Calculated properties

According to HSE06, an O vacancy with added F near the interface of SiO2 on Si0.5Ge0.5(001) strained to Si (0.3 Å into the Si0.5Ge0.5 from interface 1) (remark: one site in one model; a metastable level; this method missed its lab check) has an ε(+1/0) − E_VBM, Si0.5Ge0.5 of 0.50 eV and an ε(0/-1) − E_VBM, Si0.5Ge0.5 of 0.37 eV.